Computed values

Within r²SCAN+rVV10 on rescaled rev-vdW-DF2 geometries, S in place of one Si atom 5.1 Å below the Si/Ti-terminated Ti5Si3(0001) surface (remark: the same calculation in rev-vdW-DF2 missed its lab check on pure metals; the slab may have a lower magnetic state; not fully relaxed) is found to have a reaction energy for substituting S for Si, consuming H$_{2}$S(g) and releasing H$_{2}$(g) and Si(s) of -0.75 eV.